Computed values

ordered Si0.5Ge0.3Sn0.2 (space group R3m), pressure: 4 GPa by PBEsol (remark: without LO-TO splitting) -> ω_max(Γ) 489 1/cm
ordered Hf0.5Zr0.5Se2 (space group C2/m) by rVV10 (remark: without LO-TO splitting) -> ω_max(Γ) 225 1/cm
ordered In0.5Ga0.5As (space group P3m1) by r2SCAN (remark: without LO-TO splitting) -> ω_max(Γ) 247 1/cm
IrPdSrGe2 (space group I-4m2) by PBEsol (remark: without LO-TO splitting) -> ω_max(Γ) 226 1/cm
Ga2Sr3O6 (space group I4/mmm) by PBEsol (remark: without LO-TO splitting) -> ω_max(Γ) 640 1/cm
ordered SnS0.25Te0.75 (space group R-3m) by LDA (remark: without LO-TO splitting) -> ω_max(Γ) 187 1/cm
Cu3Au-type Ir3Ta, pressure: 8 GPa by HISS (remark: without LO-TO splitting) -> ω_max(Γ) 208 1/cm
AlInNi2Pt2Ti2 (space group P-4m2), -1% [001] uniaxial strain by PBEsol (remark: without LO-TO splitting) -> ω_max(Γ) 326 1/cm